Simulation summary

non-crystalline Ge₂₅Si₆Se₆₉ was studied in r²SCAN+D3 (remark: a learned potential made the glass), where its ΔEf equals -0.217 eV per atom.
Within r²SCAN+rVV10, non-crystalline Si₅₅N₈H₃₇ (at.%, ρ = 1.890 g/cm³) (remark: a learned potential made the glass; this method failed its lab check; its conductivities tend to be low) is found to have an Allen-Feldman thermal conductivity at 600 K of 0.518 W m-1 K-1.
non-crystalline Sb₄₀Se₆₀ (at.%) was studied in DFT-r2SCAN (remark: a learned potential made the glass), where its DC dielectric constant equals 27.291.
Within r²SCAN with HSE06's shift, non-crystalline (SiO₂)₀.₆₇(ZrO₂)₀.₂₄₉(B₂O₃)₀.₀₈₁ (remark: a learned potential made the glass) is found to have a theoretical E_Tauc of 5.922 eV and an optical constant n at 633 nm of 1.633.
amorphous In58Ga24Mg18 oxide was studied in r²SCAN+rVV10 (remark: a learned potential made the glass; this method failed its lab check; its conductivities tend to be low), where its Allen-Feldman thermal conductivity at 100 K equals 0.434 W m-1 K-1, its Allen-Feldman thermal conductivity at 150 K equals 0.580 W m-1 K-1, its Allen-Feldman thermal conductivity at 200 K equals 0.682 W m-1 K-1, its Allen-Feldman thermal conductivity at 250 K equals 0.753 W m-1 K-1, its Allen-Feldman thermal conductivity at 400 K equals 0.861 W m-1 K-1 and its Allen-Feldman thermal conductivity at 500 K equals 0.893 W m-1 K-1.
Within r²SCAN+rVV10, non-crystalline (Ta₂O₅)₀.₇₅(Al₂O₃)₀.₂₅ (remark: a learned potential made the glass) is found to have a harmonic lattice specific heat CV at 100 K of 0.135 J g⁻¹ K⁻¹, a harmonic lattice specific heat CV at 150 K of 0.201 J g⁻¹ K⁻¹, a harmonic lattice specific heat CV at 200 K of 0.253 J g⁻¹ K⁻¹, a harmonic lattice specific heat CV at 250 K of 0.294 J g⁻¹ K⁻¹, a harmonic lattice specific heat CV at 300 K of 0.326 J g⁻¹ K⁻¹ and a harmonic lattice specific heat CV at 400 K of 0.368 J g⁻¹ K⁻¹.
Within r²SCAN with HSE06's shift, non-crystalline (Al₂O₃)₀.₇₅(B₂O₃)₀.₂₅ (remark: a learned potential made the glass) is found to have a theoretical E_Tauc of 5.940 eV and an optical constant n at 633 nm of 1.625.
non-crystalline Si₀.₆₇La₀.₁₉Al₀.₁₄O₁.₁₁₇N₀.₄₇₉ was studied in r²SCAN+rVV10 (remark: a learned potential made the glass), where its mean Z*_Al equals 2.80 e, its mean Z*_La equals 4.01 e, its mean Z*_N equals -2.30 e, its mean Z*_O equals -1.97 e and its mean Z*_Si equals 3.23 e.